InRe3N6 [P31] was studied in r2SCAN, where its bulk modulus B equals 201 GPa. CaZn(CO<sub>3</sub>)<sub>2</sub> [Pmna, No. 53] was studied in PBE0, where its calculated bandgap energy equals 6.49 eV. Within r2SCAN, Sr<sub>7</sub>Ru<sub>2</sub>O<sub>12</sub> [Pbam, No. 55] is found to have a magnetic moment per atom of 0.00 μB/atom. Within r2SCAN, NaLaTe<sub>2</sub> [R-3m, No. 166] is found to have a r2SCAN high-frequency relative permittivity of 6.41. SrGeP<sub>2</sub> [P4<sub>1</sub>2<sub>1</sub>2, No. 92] was studied in r2SCANh, where its calculated bandgap energy equals 1.71 eV. Within r2SCAN, Ti<sub>3</sub>VC<sub>4</sub> [Pm-3m, No. 221] is found to have an atomic volume of 9.8 Å^3/atom. Within r2SCAN, Ta<sub>8</sub>Pt<sub>2</sub>C<sub>7</sub> [R-3m, No. 166] is found to have a formation energy of -0.65 eV/atom. Within HSE06+D3, AlTe [P-6m2, No. 187] is found to have a calculated minimum direct band gap of 2.51 eV, a calculated E<sub>gap</sub> with SO coupling of 1.13 eV, a theoretical density of 4.37 g cm⁻³ and an energy relative to the most stable decomposition products of 16 meV atom⁻¹. Within r2SCAN, Tl6Ti5Nb7O30 [Cm] (remark: the magnetic order is undecided) is found to have a magnetic moment per atom of 0.02 μB/atom. Within r2SCAN, Ti<sub>2</sub>In<sub>5</sub> [P4/mbm, No. 127] is found to have a magnetic moment per atom of 0.00 μB/atom. Within G₀W₀@r2SCAN, AcInO3 [Pnma] (start: r²SCAN) is found to have a minimum over k of E<sub>c</sub>(k) − E<sub>v</sub>(k) in r2SCAN-based G0W0 of 4.32 eV and a lowest direct bandgap relative to the fundamental bandgap (one-shot GW from r2SCAN) of 0.00 eV. NiZrTe<sub>2</sub> [P-3m1, No. 164] was studied in r2SCAN, where its elastic shear modulus equals 47 GPa and its elastic modulus (E) equals 119 GPa.